First-principles data

* the gas-phase ligand exchange Mo(CH3)3F3 + Al(CH3)3 → Mo(CH3)4F2 + Al(CH3)2F: ωB97X-D3(BJ) Mo-F distance (reacting bond in the first reactant) 1.84 Å, Mo-F Mayer bond order (reacting bond in the first reactant) 0.96, Hirshfeld charge on the Mo in the first reactant 0.91 e, Al-C distance (reacting bond in the second reactant) 1.96 Å, Al-C Mayer bond order (reacting bond in the second reactant) 1.05, Hirshfeld charge on the Al in the second reactant 0.59 e